| compound | system | functional | remark | lower frequency of the two F modes orthogonal to the reaction coordinate in a rigid host [cm-1] | F vibrational frequency (higher of two transverse modes, frozen lattice) [cm-1] |
|---|---|---|---|---|---|
| transition state for F diffusion into Si-terminated NiSi2(111) | adsorbed F at 5.9 nm⁻² (3/cell), least-bound atom only, rest left on the surface, connecting its best site in the top 2.58 Å with its best site 2.58–5.16 Å into the slab | rev-vdW-DF2 | a whole plane shifted sideways, so it may depend on the slab's size | 288 | 423 |